Relaxed structures from a DFT study of an adlayer of atomic N on Al/Cu-terminated θ-CuAl2(101)

They can include metastable forms and reference structures, such as a clean host or a free molecule. Learned potentials proposed many of the starting structures, and made any amorphous part.

A slab (Al48Cu24N9), relaxed in rev-vdW-DF2 with the first 30 atoms held:
81
Lattice="12.0884 0 0 -3.0221 11.6434 0 0 0 22.5" pbc="T T F"
Al 3.979 2.763 6
Al 10.023 2.763 6
Al 0.957 6.644 6
Al 7.001 6.644 6
Al -2.065 10.525 6
Al 3.979 10.525 6
Cu 0 1.254 6.348
Cu 6.044 1.254 6.348
Cu 3.022 5.135 6.348
Cu 9.066 5.135 6.348
Cu 0 9.016 6.348
Cu 6.044 9.016 6.348
Al 0.957 3.626 6.696
Al 7.001 3.626 6.696
Al 3.979 7.507 6.696
Al 10.023 7.507 6.696
Al 0.957 11.388 6.696
Al 7.001 11.388 6.696
Al 2.065 1.235 7.896
Al 8.11 1.235 7.896
Al -0.957 5.116 7.896
Al 5.088 5.116 7.896
Al 2.065 8.997 7.896
Al 8.11 8.997 7.896
Cu 3.022 3.607 8.244
Cu 9.066 3.607 8.244
Cu 0 7.488 8.244
Cu 6.044 7.488 8.244
Cu 3.022 11.369 8.244
Cu 9.066 11.369 8.244
Al 5.08 2.099 8.436
Al 11.224 2.14 8.458
Al 1.943 5.937 8.625
Al 7.997 5.947 8.597
Al -0.959 9.819 8.585
Al 5.049 9.827 8.557
Al 6.92 3.547 9.701
Al 9.955 7.441 9.749
Al 7.043 11.234 9.684
Al 1.066 11.339 9.749
Al 3.976 7.444 9.773
Cu 9.325 1.931 9.935
Al 0.827 3.539 9.889
Cu 3.202 2.045 10.04
Cu 9.122 9.792 10.217
Cu 3.045 9.87 10.206
Al 1.416 0.338 10.328
Al 9.773 4.57 10.336
Cu -0.099 5.913 10.274
Cu 5.977 5.851 10.298
Al 3.677 4.583 10.399
Al 7.046 8.317 10.386
Al 7.189 0.635 10.463
Al 1.003 8.284 10.542
N 6.759 2.399 11.297
Al 11.174 1.669 11.55
N 0.481 2.845 11.713
Al 4.981 2.273 11.756
Al 4.866 10.04 11.936
Cu 9.209 0.472 11.976
Cu 3.16 8.212 12.027
Cu 3.315 0.596 12.083
N 9.152 4.384 12.136
N 0.041 8.93 12.13
N 6.416 8.865 12.122
Al 8.409 2.694 12.187
N 2.949 4.527 12.218
Cu 9.015 8.093 12.16
Al 2.226 2.798 12.322
Cu -0.849 4.253 12.294
Al 8.158 5.907 12.381
Al 1.992 6.129 12.367
Al -0.87 7.335 12.412
Al 1.559 10.117 12.448
Al -1.191 10.322 12.357
N 0.19 5.89 12.524
Al 5.362 7.38 12.513
Al 7.582 10.336 12.532
Cu 4.809 4.778 12.62
N 6.347 5.821 12.589
N 9.264 9.852 12.921

A slab (Al48Cu24N9), relaxed in rev-vdW-DF2 with the first 30 atoms held:
81
Lattice="12.0884 0 0 -3.0221 11.6434 0 0 0 22.5" pbc="T T F"
Al 3.979 2.763 6
Al 10.023 2.763 6
Al 0.957 6.644 6
Al 7.001 6.644 6
Al -2.065 10.525 6
Al 3.979 10.525 6
Cu 0 1.254 6.348
Cu 6.044 1.254 6.348
Cu 3.022 5.135 6.348
Cu 9.066 5.135 6.348
Cu 0 9.016 6.348
Cu 6.044 9.016 6.348
Al 0.957 3.626 6.696
Al 7.001 3.626 6.696
Al 3.979 7.507 6.696
Al 10.023 7.507 6.696
Al 0.957 11.388 6.696
Al 7.001 11.388 6.696
Al 2.065 1.235 7.896
Al 8.11 1.235 7.896
Al -0.957 5.116 7.896
Al 5.088 5.116 7.896
Al 2.065 8.997 7.896
Al 8.11 8.997 7.896
Cu 3.022 3.607 8.244
Cu 9.066 3.607 8.244
Cu 0 7.488 8.244
Cu 6.044 7.488 8.244
Cu 3.022 11.369 8.244
Cu 9.066 11.369 8.244
Al 11.156 2.13 8.409
Al 5.247 2.218 8.459
Al 1.975 5.934 8.601
Al 8.008 5.915 8.564
Al -1.008 9.818 8.589
Al 5.07 9.843 8.562
Al 0.882 3.514 9.737
Al 9.993 7.402 9.725
Al 3.957 7.46 9.722
Al 1.021 11.297 9.697
Al 7.084 11.251 9.726
Cu 9.307 1.915 9.935
Cu 3.358 1.991 9.96
Al 7.108 3.721 10.195
Cu -0.084 5.864 10.181
Cu 5.866 5.89 10.187
Cu 3.024 9.837 10.176
Cu 9.12 9.796 10.272
Al 1.28 0.558 10.427
Al 7.198 0.578 10.436
Al 3.761 4.526 10.421
Al 9.89 4.42 10.51
Al 1.012 8.2 10.518
Al 7.067 8.167 10.466
N 0.758 2.24 11.255
N 6.676 2.186 11.366
N 8.36 4.292 11.634
Al 11.022 2.25 11.731
Al 4.932 2.15 11.85
Al 4.836 10.047 11.881
Cu 3.332 0.485 12.047
Cu 9.325 0.507 11.969
Cu 3.137 8.161 11.966
Cu 9.087 7.87 12.056
N 0.111 8.857 12.121
N 6.31 8.856 12.127
N 2.916 4.439 12.169
Al -1.137 10.238 12.187
Al 2.28 2.674 12.273
Cu -0.529 4.562 12.263
Al 7.777 5.891 12.307
Al 8.244 2.574 12.364
Al 1.606 10.09 12.409
Al 2.043 6.072 12.501
Al -0.725 7.239 12.526
Al 7.545 10.251 12.495
Al 5.278 7.374 12.628
N 9.268 9.74 12.554
Cu 4.728 4.755 12.775
N 6.16 5.866 13.132
N 0.351 5.93 13.154

A slab (Al48Cu24N9), relaxed in rev-vdW-DF2 with the first 30 atoms held:
81
Lattice="12.0884 0 0 -3.0221 11.6434 0 0 0 22.5" pbc="T T F"
Al 3.979 2.763 6
Al 10.023 2.763 6
Al 0.957 6.644 6
Al 7.001 6.644 6
Al -2.065 10.525 6
Al 3.979 10.525 6
Cu 0 1.254 6.348
Cu 6.044 1.254 6.348
Cu 3.022 5.135 6.348
Cu 9.066 5.135 6.348
Cu 0 9.016 6.348
Cu 6.044 9.016 6.348
Al 0.957 3.626 6.696
Al 7.001 3.626 6.696
Al 3.979 7.507 6.696
Al 10.023 7.507 6.696
Al 0.957 11.388 6.696
Al 7.001 11.388 6.696
Al 2.065 1.235 7.896
Al 8.11 1.235 7.896
Al -0.957 5.116 7.896
Al 5.088 5.116 7.896
Al 2.065 8.997 7.896
Al 8.11 8.997 7.896
Cu 3.022 3.607 8.244
Cu 9.066 3.607 8.244
Cu 0 7.488 8.244
Cu 6.044 7.488 8.244
Cu 3.022 11.369 8.244
Cu 9.066 11.369 8.244
Al 11.156 2.13 8.409
Al 5.247 2.218 8.46
Al 1.975 5.934 8.601
Al 8.008 5.915 8.564
Al -1.007 9.819 8.59
Al 5.071 9.844 8.562
Al 0.883 3.514 9.737
Al 9.993 7.402 9.726
Al 3.956 7.46 9.722
Al 1.023 11.298 9.698
Al 7.085 11.251 9.728
Cu 9.308 1.915 9.936
Cu 3.359 1.993 9.96
Al 7.108 3.721 10.194
Cu -0.087 5.864 10.182
Cu 5.867 5.89 10.185
Cu 3.026 9.836 10.176
Cu 9.119 9.794 10.271
Al 1.28 0.559 10.426
Al 7.2 0.575 10.436
Al 3.76 4.527 10.423
Al 9.887 4.419 10.511
Al 1.013 8.201 10.518
Al 7.064 8.169 10.466
N 0.757 2.24 11.255
N 6.677 2.184 11.363
N 8.358 4.292 11.635
Al 11.022 2.252 11.734
Al 4.934 2.15 11.85
Al 4.834 10.048 11.887
Cu 3.331 0.486 12.044
Cu 9.326 0.507 11.97
Cu 3.137 8.16 11.967
Cu 9.084 7.872 12.056
N 0.111 8.86 12.119
N 6.308 8.855 12.129
N 2.915 4.44 12.17
Al -1.138 10.239 12.187
Al 2.279 2.676 12.271
Cu -0.533 4.563 12.265
Al 7.776 5.891 12.309
Al 8.244 2.574 12.363
Al 1.606 10.09 12.408
Al 2.04 6.072 12.503
Al -0.726 7.242 12.522
Al 7.545 10.249 12.498
Al 5.277 7.373 12.628
N 9.269 9.738 12.562
Cu 4.728 4.755 12.778
N 6.16 5.865 13.137
N 0.347 5.932 13.153

A slab (Al48Cu24N12), relaxed in rev-vdW-DF2 with the first 30 atoms held:
84
Lattice="12.0884 0 0 -3.0221 11.6434 0 0 0 22.5" pbc="T T F"
Al 3.979 2.763 6
Al 10.023 2.763 6
Al 0.957 6.644 6
Al 7.001 6.644 6
Al -2.065 10.525 6
Al 3.979 10.525 6
Cu 0 1.254 6.348
Cu 6.044 1.254 6.348
Cu 3.022 5.135 6.348
Cu 9.066 5.135 6.348
Cu 0 9.016 6.348
Cu 6.044 9.016 6.348
Al 0.957 3.626 6.696
Al 7.001 3.626 6.696
Al 3.979 7.507 6.696
Al 10.023 7.507 6.696
Al 0.957 11.388 6.696
Al 7.001 11.388 6.696
Al 2.065 1.235 7.896
Al 8.11 1.235 7.896
Al -0.957 5.116 7.896
Al 5.088 5.116 7.896
Al 2.065 8.997 7.896
Al 8.11 8.997 7.896
Cu 3.022 3.607 8.244
Cu 9.066 3.607 8.244
Cu 0 7.488 8.244
Cu 6.044 7.488 8.244
Cu 3.022 11.369 8.244
Cu 9.066 11.369 8.244
Al 11.22 2.129 8.524
Al 5.177 2.201 8.542
Al -1.022 9.805 8.529
Al 5.024 9.808 8.547
Al 7.961 5.849 8.642
Al 2.021 5.957 8.584
Al 9.972 7.4 9.608
Al 0.912 11.34 9.624
Al 0.989 3.616 9.666
Al 3.929 7.45 9.705
Al 7.019 11.215 9.656
Cu 9.29 1.881 9.956
Cu 3.186 1.995 10.07
Cu -0.107 5.887 10.094
Cu 9.014 9.778 10.149
Cu 5.853 5.821 10.175
Cu 2.943 9.916 10.254
Al 7.115 8.015 10.421
Al 7.168 0.664 10.467
Al 7.042 3.684 10.45
Al 3.877 4.403 10.523
Al 1.103 8.102 10.482
Al 0.968 0.725 10.577
Al 10.121 4.206 10.617
Al -1.04 9.965 11.354
Al 5.097 9.969 11.398
N 6.594 2.097 11.678
N 8.516 4.184 11.664
Al 4.794 1.527 11.924
Cu 9.257 8.174 11.904
Cu 9.435 0.317 11.964
Cu 3.222 8.356 12.036
Al 2.081 2.932 12.061
Cu 0.02 4.502 12.09
N 6.287 8.656 12.059
N 0.205 8.769 12.119
Al 7.676 9.971 12.349
N 0.861 1.469 12.395
N 3.328 4.318 12.378
Al 1.569 10.109 12.395
Al 8.248 2.549 12.512
Al 11.29 2.277 12.615
Cu 5.247 4.694 12.666
Al 8.368 5.713 12.723
Cu 2.434 0.442 12.843
Al -0.499 7.109 12.793
N 4.294 0.127 12.997
N 0.827 5.919 13.043
Al 2.626 5.914 13.044
N 9.815 6.775 13.011
Al 5.564 7.237 13.024
N 9.675 1.749 13.234
N 6.646 5.813 13.24
N 3.8 7.238 13.405

A slab (Al48Cu24N12), relaxed in rev-vdW-DF2 with the first 30 atoms held:
84
Lattice="12.0884 0 0 -3.0221 11.6434 0 0 0 22.5" pbc="T T F"
Al 3.979 2.763 6
Al 10.023 2.763 6
Al 0.957 6.644 6
Al 7.001 6.644 6
Al -2.065 10.525 6
Al 3.979 10.525 6
Cu 0 1.254 6.348
Cu 6.044 1.254 6.348
Cu 3.022 5.135 6.348
Cu 9.066 5.135 6.348
Cu 0 9.016 6.348
Cu 6.044 9.016 6.348
Al 0.957 3.626 6.696
Al 7.001 3.626 6.696
Al 3.979 7.507 6.696
Al 10.023 7.507 6.696
Al 0.957 11.388 6.696
Al 7.001 11.388 6.696
Al 2.065 1.235 7.896
Al 8.11 1.235 7.896
Al -0.957 5.116 7.896
Al 5.088 5.116 7.896
Al 2.065 8.997 7.896
Al 8.11 8.997 7.896
Cu 3.022 3.607 8.244
Cu 9.066 3.607 8.244
Cu 0 7.488 8.244
Cu 6.044 7.488 8.244
Cu 3.022 11.369 8.244
Cu 9.066 11.369 8.244
Al 11.224 2.115 8.513
Al 5.185 2.207 8.543
Al 2.059 6.014 8.564
Al -1.043 9.769 8.568
Al 5.028 9.812 8.556
Al 8.116 5.98 8.668
Al 0.987 3.628 9.622
Al 7.081 11.139 9.714
Al 0.901 11.332 9.658
Al 3.945 7.479 9.762
Cu 9.292 1.804 9.91
Cu 3.157 2.006 10.024
Cu -0.024 5.92 10.072
Al 7.138 3.572 10.193
Cu 5.954 5.842 10.177
Cu 9.126 9.773 10.178
Al 9.891 7.355 10.319
Cu 2.893 9.883 10.276
Al 3.759 4.631 10.411
Al 7.129 8.158 10.377
Al 0.742 8.431 10.402
Al 7.111 0.599 10.472
Al 10.26 4.092 10.526
Al 0.993 0.579 10.557
N 8.578 4.055 11.445
Al 5.084 9.945 11.423
N 6.644 2.09 11.622
Cu 9.382 0.308 11.909
Al 4.826 2.047 11.916
Al 2.065 2.917 12.037
Cu 3.015 0.498 12.067
Cu 0.026 4.47 12.082
N 6.374 8.717 12.084
Al 8.296 5.679 12.231
N 9.855 6.66 12.219
Cu 3.128 8.471 12.155
N 0 8.796 12.154
N 0.877 1.488 12.264
N 3.314 4.332 12.284
Al -1.444 10.082 12.283
Al 8.272 2.54 12.444
Al 7.758 10.022 12.401
Al 1.333 10.196 12.365
Cu 5.229 4.647 12.535
Al 11.305 2.226 12.593
Al -0.436 7.041 12.629
Al 5.586 7.248 12.92
N 6.659 5.787 12.963
Al 2.627 5.914 13.034
N 0.829 5.862 13.099
N 9.676 1.705 13.184
N 3.835 7.216 13.348
Cu 9.325 8.081 13.337
N 9.224 9.907 13.453

A slab (Al48Cu24N12), relaxed in rev-vdW-DF2 with the first 30 atoms held:
84
Lattice="12.0884 0 0 -3.0221 11.6434 0 0 0 22.5" pbc="T T F"
Al 3.979 2.763 6
Al 10.023 2.763 6
Al 0.957 6.644 6
Al 7.001 6.644 6
Al -2.065 10.525 6
Al 3.979 10.525 6
Cu 0 1.254 6.348
Cu 6.044 1.254 6.348
Cu 3.022 5.135 6.348
Cu 9.066 5.135 6.348
Cu 0 9.016 6.348
Cu 6.044 9.016 6.348
Al 0.957 3.626 6.696
Al 7.001 3.626 6.696
Al 3.979 7.507 6.696
Al 10.023 7.507 6.696
Al 0.957 11.388 6.696
Al 7.001 11.388 6.696
Al 2.065 1.235 7.896
Al 8.11 1.235 7.896
Al -0.957 5.116 7.896
Al 5.088 5.116 7.896
Al 2.065 8.997 7.896
Al 8.11 8.997 7.896
Cu 3.022 3.607 8.244
Cu 9.066 3.607 8.244
Cu 0 7.488 8.244
Cu 6.044 7.488 8.244
Cu 3.022 11.369 8.244
Cu 9.066 11.369 8.244
Al 11.208 2.098 8.53
Al 5.14 2.199 8.53
Al -1.049 9.816 8.55
Al 7.989 5.873 8.591
Al 2.031 6.001 8.571
Al 5.044 9.829 8.558
Al 0.916 11.401 9.549
Al 0.945 3.651 9.601
Al 9.981 7.348 9.733
Al 3.92 7.486 9.713
Al 7.079 11.131 9.772
Cu 9.291 1.826 9.953
Cu 3.112 2.005 10.076
Cu -0.041 5.969 10.139
Al 7.006 3.571 10.244
Cu 5.83 5.82 10.171
Cu 9.091 9.733 10.196
Cu 2.893 9.95 10.25
Al 0.743 8.62 10.358
Al 7.132 0.632 10.461
Al 3.758 4.483 10.524
Al 10.046 4.226 10.557
Al 7.092 7.983 10.563
Al 1.016 0.568 10.66
Al 5.013 9.962 11.439
N 8.403 4.162 11.53
N 6.549 2.091 11.601
Al 4.742 1.651 11.903
Cu 9.374 0.299 11.974
Al 1.898 2.983 11.987
Cu 9.192 7.79 12.008
Cu 3.06 8.397 12.016
Cu -0.161 4.53 12.091
Al 7.821 5.798 12.153
N 6.152 8.686 12.185
N 0.12 9.051 12.164
Al -1.503 10.03 12.248
N 0.779 1.498 12.415
N 3.084 4.38 12.354
Al 1.53 10.286 12.4
Al 8.15 2.592 12.474
Al -0.535 7.296 12.453
Al 7.583 9.906 12.527
Al 11.192 2.29 12.586
Cu 4.95 4.602 12.783
N 4.254 0.291 13.028
Cu 2.41 0.626 12.97
N 0.592 6.011 12.986
Al 2.394 5.971 13.03
Al 5.352 7.229 13.05
N 9.571 1.766 13.188
N 6.359 5.727 13.201
N 9.18 9.383 13.188
N 3.581 7.274 13.398

A slab (Al48Cu24N12), relaxed in rev-vdW-DF2 with the first 30 atoms held:
84
Lattice="12.0884 0 0 -3.0221 11.6434 0 0 0 22.5" pbc="T T F"
Al 3.979 2.763 6
Al 10.023 2.763 6
Al 0.957 6.644 6
Al 7.001 6.644 6
Al -2.065 10.525 6
Al 3.979 10.525 6
Cu 0 1.254 6.348
Cu 6.044 1.254 6.348
Cu 3.022 5.135 6.348
Cu 9.066 5.135 6.348
Cu 0 9.016 6.348
Cu 6.044 9.016 6.348
Al 0.957 3.626 6.696
Al 7.001 3.626 6.696
Al 3.979 7.507 6.696
Al 10.023 7.507 6.696
Al 0.957 11.388 6.696
Al 7.001 11.388 6.696
Al 2.065 1.235 7.896
Al 8.11 1.235 7.896
Al -0.957 5.116 7.896
Al 5.088 5.116 7.896
Al 2.065 8.997 7.896
Al 8.11 8.997 7.896
Cu 3.022 3.607 8.244
Cu 9.066 3.607 8.244
Cu 0 7.488 8.244
Cu 6.044 7.488 8.244
Cu 3.022 11.369 8.244
Cu 9.066 11.369 8.244
Al 11.198 2.108 8.531
Al 5.164 2.187 8.505
Al -1.032 9.819 8.531
Al 2.034 5.968 8.58
Al 5.041 9.84 8.599
Al 7.904 5.775 8.667
Al 9.928 7.381 9.506
Al 0.922 11.325 9.57
Al 0.948 3.613 9.653
Al 3.896 7.501 9.716
Al 7.091 11.239 9.774
Cu 3.194 1.973 10.018
Cu 9.303 1.978 10.047
Cu -0.04 5.927 10.083
Cu 9.079 9.736 10.141
Cu 5.84 5.893 10.189
Cu 2.862 9.898 10.284
Al 7.14 0.67 10.421
Al 0.701 8.421 10.445
Al 3.844 4.488 10.505
Al 6.889 8.228 10.48
Al 1.207 0.401 10.552
Al 6.894 3.72 10.575
Al 9.961 4.791 11.193
N 6.405 2.072 11.567
Cu 9.022 7.879 11.726
Al 4.922 10.11 11.661
N 8.322 4.039 11.844
Al 4.685 1.411 11.882
Al 11.247 2.08 11.944
Cu 9.394 0.439 11.971
Al 2.135 2.88 11.989
Cu 0.128 4.392 11.982
Cu 3.079 8.354 12.051
N 0.892 1.431 12.231
N -0.027 8.773 12.244
N 6.141 8.787 12.208
N 3.296 4.33 12.345
Al -1.568 9.894 12.271
Al 8.081 2.295 12.49
Al 1.404 10.047 12.475
N 9.81 6.239 12.552
Al 7.537 10.061 12.63
Al -0.572 6.985 12.725
Cu 5.147 4.775 12.771
Cu 2.395 0.477 12.94
Al 8.116 5.585 12.884
N 4.23 0.082 13.061
N 0.749 5.828 13.074
Al 2.54 5.885 13.056
Al 5.452 7.32 13.136
N 9.079 9.32 13.177
N 3.665 7.25 13.414
N 6.486 5.894 13.494

A slab (Al48Cu24N15), relaxed in rev-vdW-DF2 with the first 30 atoms held:
87
Lattice="12.0884 0 0 -3.0221 11.6434 0 0 0 22.5" pbc="T T F"
Al 3.979 2.763 6
Al 10.023 2.763 6
Al 0.957 6.644 6
Al 7.001 6.644 6
Al -2.065 10.525 6
Al 3.979 10.525 6
Cu 0 1.254 6.348
Cu 6.044 1.254 6.348
Cu 3.022 5.135 6.348
Cu 9.066 5.135 6.348
Cu 0 9.016 6.348
Cu 6.044 9.016 6.348
Al 0.957 3.626 6.696
Al 7.001 3.626 6.696
Al 3.979 7.507 6.696
Al 10.023 7.507 6.696
Al 0.957 11.388 6.696
Al 7.001 11.388 6.696
Al 2.065 1.235 7.896
Al 8.11 1.235 7.896
Al -0.957 5.116 7.896
Al 5.088 5.116 7.896
Al 2.065 8.997 7.896
Al 8.11 8.997 7.896
Cu 3.022 3.607 8.244
Cu 9.066 3.607 8.244
Cu 0 7.488 8.244
Cu 6.044 7.488 8.244
Cu 3.022 11.369 8.244
Cu 9.066 11.369 8.244
Al 11.064 2.091 8.5
Al 1.936 5.911 8.496
Al -0.968 9.895 8.511
Al 5.024 2.121 8.562
Al 8.106 6.004 8.627
Al 5.025 9.81 8.755
Al 3.857 7.433 9.419
Al 0.958 3.447 9.648
Al 0.941 11.331 9.631
Al -1.921 7.603 9.769
Al 7.013 11.495 9.827
Cu -0.017 5.682 9.998
Cu 5.929 5.968 10.038
N 6.046 2.446 10.09
Cu 2.93 2.092 10.249
Cu 2.85 9.614 10.183
Cu 9.05 9.805 10.212
Cu 9.052 2.172 10.259
Al 7.149 3.906 10.295
Al 6.933 0.78 10.409
Al 6.976 8.307 10.368
N 6.03 9.992 10.424
Al 1.091 0.392 10.48
Al 3.658 4.858 10.518
Al 9.875 4.779 10.827
Al 1.26 7.658 10.898
N -0.589 8.05 11.121
Al 11.116 2.228 11.355
Al 4.95 2.2 11.601
Cu 3.289 0.439 11.964
Cu -0.003 4.301 11.951
Al 4.38 7.442 12.049
Al -0.58 9.676 12.045
N 0.277 1.065 12.149
N 6.324 7.613 12.103
Al 7.493 6.001 12.208
N 9.367 6.176 12.161
Cu 9.102 8.112 12.169
Cu 9.265 0.813 12.28
N 6.297 0.965 12.323
N 3.698 5.676 12.33
N 7.061 4.124 12.385
Al -0.791 6.619 12.366
Al 5.781 9.7 12.351
N -2.37 9.874 12.37
Al 1.688 2.284 12.481
Cu 5.22 4.559 12.533
Al 2.729 10.818 12.538
N 3.934 9.321 12.64
Al 7.597 2.366 12.702
N 0.939 10.438 12.745
Al 8.553 11.159 12.813
N 1.033 6.957 12.89
Al 2.045 5.443 13.09
Cu 2.26 8.382 13.147
N 6.829 10.911 13.189
N 1.319 3.828 13.294

A slab (Al48Cu24N15), relaxed in rev-vdW-DF2 with the first 30 atoms held:
87
Lattice="12.0884 0 0 -3.0221 11.6434 0 0 0 22.5" pbc="T T F"
Al 3.979 2.763 6
Al 10.023 2.763 6
Al 0.957 6.644 6
Al 7.001 6.644 6
Al -2.065 10.525 6
Al 3.979 10.525 6
Cu 0 1.254 6.348
Cu 6.044 1.254 6.348
Cu 3.022 5.135 6.348
Cu 9.066 5.135 6.348
Cu 0 9.016 6.348
Cu 6.044 9.016 6.348
Al 0.957 3.626 6.696
Al 7.001 3.626 6.696
Al 3.979 7.507 6.696
Al 10.023 7.507 6.696
Al 0.957 11.388 6.696
Al 7.001 11.388 6.696
Al 2.065 1.235 7.896
Al 8.11 1.235 7.896
Al -0.957 5.116 7.896
Al 5.088 5.116 7.896
Al 2.065 8.997 7.896
Al 8.11 8.997 7.896
Cu 3.022 3.607 8.244
Cu 9.066 3.607 8.244
Cu 0 7.488 8.244
Cu 6.044 7.488 8.244
Cu 3.022 11.369 8.244
Cu 9.066 11.369 8.244
Al 4.927 1.961 8.451
Al 11.1 2.112 8.522
Al 1.974 5.977 8.468
Al 4.835 9.669 8.513
Al -0.963 9.927 8.504
Al 8.339 6.076 8.641
Al 1.026 3.578 9.517
Al 6.949 3.621 9.479
Al 3.821 7.325 9.741
Al 6.824 11.249 9.707
Al 0.918 11.337 9.668
Al -1.888 7.76 9.865
Cu -0.032 5.739 10.029
Cu 9.161 1.932 10.091
Cu 6.305 5.844 10.059
Cu 3.042 2.067 10.178
Cu 2.792 9.697 10.211
Cu 9.173 10.118 10.343
Al 4.232 4.397 10.501
Al 7.142 8.261 10.508
Al 6.855 0.467 10.619
Al 0.617 1.037 10.592
N 6.685 2.372 10.852
Al 9.811 4.837 10.948
Al 0.999 8.12 10.919
N 6.508 9.939 11.149
N 3.69 6.049 11.332
N -0.835 8.294 11.388
Cu 0.044 4.102 11.73
Al 4.724 9.696 11.68
Al 5.029 1.988 11.831
N 9.435 3.177 11.757
N 6.651 6.965 11.804
Cu 2.892 0.54 11.969
Al 2.036 5.527 12.11
N 0.216 2.079 12.194
Al 7.685 3.005 12.329
Al 1.99 2.789 12.376
N 9.516 6.142 12.413
Al -0.727 6.64 12.354
Al 4.92 6.988 12.426
Al -1.187 9.794 12.441
N 6.01 0.469 12.499
Al 10.51 1.907 12.54
Cu 8.975 8.027 12.476
Al 1.933 10.584 12.491
N 9.096 9.919 12.552
Al 7.462 10.665 12.593
Al 7.724 5.796 12.733
N 1.112 7.032 12.657
Cu 5.1 4.138 12.965
Cu 7.852 0.472 13.053
N 4.362 8.586 13.082
N 0.22 10.693 13.064
Cu 2.533 8.18 13.168
N 9.707 0.482 13.304
N 6.951 4.3 13.353

A slab (Al48Cu24N15), relaxed in rev-vdW-DF2 with the first 30 atoms held:
87
Lattice="12.0884 0 0 -3.0221 11.6434 0 0 0 22.5" pbc="T T F"
Al 3.979 2.763 6
Al 10.023 2.763 6
Al 0.957 6.644 6
Al 7.001 6.644 6
Al -2.065 10.525 6
Al 3.979 10.525 6
Cu 0 1.254 6.348
Cu 6.044 1.254 6.348
Cu 3.022 5.135 6.348
Cu 9.066 5.135 6.348
Cu 0 9.016 6.348
Cu 6.044 9.016 6.348
Al 0.957 3.626 6.696
Al 7.001 3.626 6.696
Al 3.979 7.507 6.696
Al 10.023 7.507 6.696
Al 0.957 11.388 6.696
Al 7.001 11.388 6.696
Al 2.065 1.235 7.896
Al 8.11 1.235 7.896
Al -0.957 5.116 7.896
Al 5.088 5.116 7.896
Al 2.065 8.997 7.896
Al 8.11 8.997 7.896
Cu 3.022 3.607 8.244
Cu 9.066 3.607 8.244
Cu 0 7.488 8.244
Cu 6.044 7.488 8.244
Cu 3.022 11.369 8.244
Cu 9.066 11.369 8.244
Al 4.927 1.979 8.466
Al 11.092 2.093 8.513
Al 4.884 9.766 8.454
Al -0.983 9.9 8.514
Al 2.003 5.985 8.561
Al 8.262 6.06 8.679
Al 1.035 3.523 9.536
Al 6.932 3.66 9.522
Al 3.927 7.482 9.569
Al 6.809 11.18 9.732
Al 0.904 11.346 9.656
Al -1.875 7.699 9.867
Cu -0.044 5.658 10.041
Cu 9.149 1.89 10.07
Cu 6.072 5.868 10.083
Cu 2.753 9.694 10.187
Cu 3.079 2.124 10.271
Cu 9.145 10.015 10.297
Al 0.66 0.921 10.527
Al 3.949 4.607 10.519
Al 6.849 0.454 10.61
Al 7.117 8.149 10.556
N 6.679 2.373 10.864
Al 9.795 4.731 10.917
Al 1.062 7.949 10.96
N 6.499 9.841 11.164
N -0.787 8.174 11.391
Al 4.694 9.612 11.627
Cu 0.011 3.973 11.746
N 9.485 3.072 11.764
Cu 2.937 0.469 11.934
Al 5.066 1.984 11.881
N 6.599 6.872 11.886
N 0.151 1.831 12.134
Al 7.74 2.88 12.347
N 3.761 5.351 12.292
N 9.492 6.041 12.384
Al -0.745 6.521 12.36
Al 4.814 6.925 12.389
Cu 8.989 7.935 12.41
Al -1.149 9.708 12.398
N 6.024 0.434 12.496
Al 10.473 1.737 12.528
Al 1.822 2.539 12.526
N 9.124 9.829 12.497
Al 1.955 10.531 12.462
Al 7.467 10.53 12.609
Al 1.949 5.24 12.656
Al 7.707 5.681 12.746
N 1.085 6.867 12.745
Cu 5.212 4.302 13.006
N 4.285 8.541 13.047
N 0.243 10.618 13.048
Cu 7.849 0.372 13.066
Cu 2.473 8.091 13.155
N 9.695 0.332 13.336
N 7.025 4.14 13.395
